DFT results

When the reaction O-H* + Fe(iPr-amd)2 → O-Fe(iPr-amd)* + HiPr-amd (first ligand exchange; iPr-amd = N,N'-diisopropylacetamidinato) on hydroxylated m-HfO2(-111), OH_t = 2.3 nm⁻² and OH_br = 2.3 nm⁻² (t = terminal, br = bridging) (surface supercell of 1.31 nm²) is calculated with r2SCAN+rVV10 (remark: crowded by its periodic images), the TS distance between the H and N atoms that become bonded is 1.23 angstrom, the TS distance between the Fe and O atoms that become bonded is 2.37 angstrom, the R(O-H) in the transition-state geometry, bond broken is 1.24 angstrom, the transition-state interatomic distance of the Fe–N bond broken in the reaction, smaller of two values is 2.24 angstrom, the R(Fe-N) in the transition-state geometry, longer of the two bonds broken is 2.88 angstrom and the νi(TS), lower bound is 651 cm^-1.
We ran r2SCAN+rVV10 on the reaction OH* → O* + H* (decomposition of an adsorbed fragment; the group's H moves to a surface N atom that is three or more bonds from its site, and its O atom bonds to a surface In atom that is two bonds from its site) at two bonded surface atoms (In-OH and N-H) on otherwise clean InN(11-20) (1.40 nm² cell) (remark: the reference surface relaxed to a lower form) and found that its TS distance between the H and N atoms that become bonded is 1.22 angstrom, its TS distance between the O and In atoms that become bonded is 2.28 angstrom, its R(O-H) in the transition-state geometry, bond broken is 1.32 angstrom and its νi(TS), lower bound is 1191 cm^-1.
We ran r2SCAN+rVV10 on the reaction O-H* + SiH2(NEt2)2 → O-SiH2(NEt2)* + HNEt2 (first ligand exchange) on hydroxylated anatase TiO2(001) with 4.7 terminal OH/nm² (surface supercell of 1.28 nm²) (remark: the saddle covers only a later part of the step) and found that its TS distance between the H and N atoms that become bonded is 1.04 angstrom, its TS distance between the Si and O atoms that become bonded is 2.50 angstrom, its R(O-H) in the transition-state geometry, bond broken is 1.73 angstrom, its R(Si-N) in the transition-state geometry, bond broken is 1.89 angstrom and its νi(TS), lower bound is 435 cm^-1.
We ran r2SCAN+rVV10 on the reaction O-H* + Sb(NMe2)3 → O-Sb(NMe2)2* + HNMe2 (first ligand exchange) on α-cristobalite SiO2(101) surface with a single-silanol density of 4.9 nm⁻² (surface supercell of 1.63 nm²) and found that its TS distance between the H and N atoms that become bonded is 1.29 angstrom, its TS distance between the Sb and O atoms that become bonded is 3.60 angstrom, its R(O-H) in the transition-state geometry, bond broken is 1.19 angstrom, its R(Sb-N) in the transition-state geometry, bond broken is 2.15 angstrom and its νi(TS), lower bound is 233 cm^-1.